First-principles data

r²SCAN run on rhombohedral BMoO3 in R-3c finished: energy of formation = -2.2 eV/atom
r²SCAN run on Y2InGe2 in P4/mbm finished: energy of formation = -0.8 eV/atom
r²SCAN+U run on monoclinic CoCs3FeO5 in P2_1/m finished: energy of formation = -1.5 eV/atom
r²SCAN+rVV10 run on Zn2NCl in P-4m2 finished: energy of formation = -0.6 eV/atom
r²SCAN+rVV10 run on LiAuCl2 in P63/mmc finished: energy of formation = -1.2 eV/atom
r²SCAN run on tetragonal CuMn2Ni4Sb in I4/mmm finished: energy of formation = -0.1 eV/atom
r²SCAN+rVV10 run on monoclinic La4O4Se3 in C2/m finished: energy of formation = -3.2 eV/atom
r²SCAN run on tetragonal BiMnO4 in I4_1/amd finished: energy of formation = -1.5 eV/atom
r²SCAN run on cubic Co4FeZr in F-43m finished: energy of formation = -0.1 eV/atom
LDA run on monoclinic Ba2Hg2I2O3 in C2/m finished: energy of formation = -1.6 eV/atom
r²SCAN run on orthorhombic AlCsH2 in Cmcm finished: energy of formation = -0.3 eV/atom
r²SCAN run on trigonal BaGaHPb in P3m1 finished: energy of formation = -0.6 eV/atom